intermetallic Ca2Ag4ZnAl3 (space group P-4m2), neutral vacant Ag site (VAg) (site 3 of 3), 30-atom cell
functional: DFT (PBEsol)
density of states N(E) averaged over approximately EF ± 0.4 eV: 0.482 states/eV per atom

rubidium gallium phosphide RbGaP (space group C2/m)
functional: SevenNet-l3i5 (machine-learned potential)
remark: without LO-TO splitting
top zone-centre optical mode: 271 cm⁻¹

ordered Ta0.5Nb0.5As0.5P0.5 (010) (space group Cm), 8.4 Å film
functional: DFT (PBEsol)
workfunction: 4.6 eV

intermetallic AgCuAl (100) (space group I4mm), 6.3 Å film
functional: r2SCAN meta-GGA
workfunction: 4.0 eV

HfSnPtSe6 (space group R3), sheet, 3 layers
functional: r2SCAN+D3(BJ)
reciprocal of the direction-averaged inverse hole effective mass: 0.466 mₑ

intermetallic Y2Pt4NiGa3 (space group C222)
functional: SG4
density of states N(E) averaged over approximately EF ± 0.4 eV: 0.555 states/eV per atom

TlRuOCl4 (space group C2/m), 2D sheet, 2 layers
functional: HSE06 hybrid DFT
density of states N(E) averaged over approximately EF ± 0.2 eV: 0.335 states/eV per atom

PtTiSe3Te (space group P3m1), neutral vacant Se site (VSe) (site 1 of 3), 24-atom cell, from the pure elements
functional: HSE06+D3(BJ)
remark: doubtful: it includes the strain energy of another functional's geometry
formation energy E_f: 2.9 eV

L12 PtFe3 (space group Pm-3m), Au at the Fe position (AuFe), 1 in 24
functional: DFT (PBEsol)
density of states N(E) averaged over approximately EF ± 0.4 eV: 1.198 states/eV per atom
spin polarization P close to the Fermi level: -28.65 %
maximum local spin moment: 2.732 Bohr magnetons

SrLaTi2O6 (space group I-42m), neutral O vacancy (4-fold site), 40-atom cell, from the pure elements
functional: AM05
remark: doubtful: it includes the strain energy of another functional's geometry
formation energy E_f: 6.1 eV

TiAl3-type Pd3In (space group I4/mmm)
functional: HSE06 hybrid DFT
density of states N(E) averaged over approximately EF ± 0.4 eV: 0.286 states/eV per atom

Bi2Cu2LaS2O4 (space group C2/m), I at the S position (IS), 1 in 8
functional: SG4
density of states N(E) averaged over approximately EF ± 0.4 eV: 0.283 states/eV per atom

Fe7CoB4 (space group Amm2), neutral Co-on-B antisite, 36-atom cell
functional: DFT (PBEsol)
density of states N(E) averaged over approximately EF ± 0.4 eV: 0.952 states/eV per atom
spin polarization P close to the Fermi level: -2.73 %
total spin moment per cell: 36.49 Bohr magnetons
maximum local spin moment: 1.890 Bohr magnetons

GeC (space group P42/mnm)
functional: r2SCAN meta-GGA
density ρ: 5.611 g/cm3
mean nearest-neighbour distance: 1.953 Å
lattice parameter a: 5.575 Å
unit-cell edge length c: 3.224 Å
average distance from Ge to its 4 nearest neighbors: 1.980 Å

MgSr2PoO6 (space group C2/m)
functional: CAM-B3LYP
calculated electronic gap between occupied and empty levels: 5.886 eV

HfNiSi3 (space group Cmmm), (100) surface, 3.9 Å film
functional: HSE06 hybrid DFT
density of states N(E) averaged over approximately EF ± 0.2 eV: 0.288 states/eV per atom

scandium zinc oxide Sc3ZnO (space group P63/m), neutral N interstitial (N_i), 30-atom cell
functional: r2SCAN meta-GGA
density of states N(E) averaged over approximately EF ± 0.4 eV: 0.700 states/eV per atom

BiAs3Se6 (space group P21/m)
functional: DFT-LDA
remark: doubtful: it includes the strain energy of another functional's geometry
enthalpy of formation: -0.2 eV/atom

ZnCu2SiSSe3 (space group Cm), Ga at the Zn position (GaZn), 1 in 4
functional: r2SCAN meta-GGA
lattice parameter a: 7.775 Å
b-axis lattice constant: 7.805 Å
unit-cell edge length c: 6.636 Å
average bond length at the dopant site (4 nearest neighbors): 2.543 Å
volume change per atom: 1.273 %

AlGeO3 (11-20) (space group P-31m), 4.8 Å film
functional: r2SCAN meta-GGA
mean nearest-neighbour distance: 1.732 Å
separation of the film's two opposite outermost atomic planes: 4.269 Å
shortest interatomic distance d_min: 1.703 Å

lanthanum platinum antimonide LaPtSb (space group P63mc), neutral vacant Sb site (VSb), 24-atom cell, from the pure elements
functional: DFT-LDA
remark: doubtful: it includes the strain energy of another functional's geometry
formation energy E_f: 3.6 eV

BaCaSb (space group P4/nmm)
functional: PET-OMat-S (machine-learned potential)
volume per atom: 38 Å3/atom

K2RbTeH (space group P4/mmm), As at the Te position (AsTe), 1 in 8
functional: DFT (PBEsol)
total spin moment per cell: 1 Bohr magnetons
maximum local spin moment: 0.682 Bohr magnetons

η-Ta2N3
functional: PET-OMAD-S (machine-learned potential)
enthalpy of formation: -1.3 eV/atom